Computed values

formula & case & functional & remark & result \\
\hline
short-circuited Pd/PbTiO3/Pd heterostructure (tetragonal P4mm film, all layers (001)-oriented) & 16 cation planes thick, ending in TiO2 below and PbO above, fcc Pd strained to fit the film, abrupt single-domain model, at the bottom electrode & PBEsol on r²SCAN+rVV10 geometries & the same calculation in r2SCAN+rVV10 missed its lab check; carriers spilled into the film in r2SCAN+rVV10, so barriers and fields reflect a pinned band edge, not the interface; includes any change in the interface's bonding & change in electron Schottky barrier height on polarization reversal (P away from minus toward the electrode) 1.05 eV \\
Al-doped Si3Ge (P-4m2, 3.12% of Ge sites substituted, 3.8×10²⁰ cm⁻³) & neutral dopants arranged periodically in an ordered alloy, fixed undoped r2SCAN cell, without spin-orbit interaction & LAK on r²SCAN geometries & not checked against measurements & E_VBM − E_F of the pure host at equal hole concentration with a homogeneous compensating background charge 0.182 eV \\
mixed Cl/F-terminated Si(100)-(2×1), made from the one-Cl-per-dimer-atom surface by replacing 5.1 Cl per nm² with F & removal of one surface atom as SiF2(g), A = 1.18 nm² per surface cell & rev-vdW-DF2//r²SCAN+rVV10 & not checked against measurements; an upper bound & lowest removal energy found among the sites, with any ligands supplied by the surface 4.16 eV \\
MoF6 adsorbed on Si-terminated tetragonal MoSi2(112) precovered with 16.9 Si per nm² & 1.24 nm² cell & r²SCAN+rVV10//rev-vdW-DF2 & the same calculation in rev-vdW-DF2 missed its lab check on clean surfaces; the layer rearranges into a lower form than its reference; the layer has a lower arrangement that the search missed & E_ads (negative if bound) -2.85 eV \\